DFT results

C54 titanium disilicide, (001) surface plane, film thickness 6.4 Å by DFT (LDA) -> electronic density of states near the Fermi level (within about 0.2 eV) 0.921 states/eV per atom
Pb2SSe in P3m1, (11-20) surface, 5.0 Å film by DFT (PBEsol) -> CBM depth below vacuum 2.80 eV
scandium niobium silicide (ScNbSi2) in Pmn21 by PET-OMAD-S+D3(BJ) (machine-learned potential) -> ΔHf -0.88 eV atom⁻¹
ordered Ga0.5Al0.5N in P3m1 by DFT (r2SCAN) (remark: doubtful: it includes the strain energy of another functional's geometry) -> ΔHf -1.10 eV atom⁻¹